DFT results

| crystal | symmetry | case | method | remark | defect formation energy [eV] |
|---|---|---|---|---|---|
| ZrNi₃Ge₂ | No. 194 | neutral Ni vacancy (7-fold site), 36-atom cell, from the pure elements | DFT-HSE06 | doubtful: it includes the strain energy of another functional's geometry | 1.00 |
| VMoF₆ | No. 148 | neutral vanadium vacancy, 32-atom cell, from the pure elements | DFT-PBEsol | - | 2.57 |